Crystal & Symmetry & Case & Theory & Ionization energy [eV] \\
\hline
Cd$_{2}$SnO$_{4}$ & C2/m, No. 12 & (100) surface, d$_{slab}$ = 10.0 Å & r2SCAN+rVV10 & 6.47 \\
Cu$_{2}$SiS$_{3}$ & Cmc2$_{1}$, No. 36 & (100) surface, d$_{slab}$ = 16.2 Å & HSE & 5.87 \\
Rb$_{2}$Cu$_{2}$ZrS$_{4}$ & C2/m, No. 12 & (010) surface, d$_{slab}$ = 5.7 Å & r2SCAN+rVV10 & 3.21 \\
Al2MoO6 & P42/mnm & (100) surface, 9.0 Å film & HSE12s & 8.70 \\
Rb2NaLaF6 & I4/m & (100) surface, 6.3 Å film & HSE & 8.52 \\
CaZnGe & P6$_{3}$/mmc, No. 194 & (11$\bar{2}$0) surface, d$_{slab}$ = 8.5 Å & r²SCAN & 3.67 \\
BaAg$_{2}$SiSe$_{2}$Te$_{2}$ & Fmm2, No. 42 & (110) surface, d$_{slab}$ = 7.3 Å & HISS & 6.09 \\
Sb$_{2}$Te$_{5}$ & C2/m, No. 12 & 2D form, 1L nanosheet & optB86b-vdW & 5.33 \\